Simulation summary

r2SCAN run on ordered Sc2Se1.5Te1.5 [Pm] (remark: doubtful: it includes the strain energy of another functional's geometry) finished: formation energy = -1.54 eV/atom
PBEsol run on Pb6SeTe5 [C2/m], +2.4% biaxial strain in the (100) plane, other dimensions held (remark: doubtful) finished: hole mass (harmonic mean over directions) = 0.147 m_e
MACE-MPA-0 (machine-learned potential) run on LuScZr2O7 [Imma] (remark: without LO-TO splitting) finished: highest zone-center phonon = 769 cm-1
PBE run on ordered Ta0.5Nb0.5Al3 [C2/m], C2/m configuration, 50% heteroatomic pairs finished: density of states within about 0.4 eV of the Fermi level = 0.161 states/eV per atom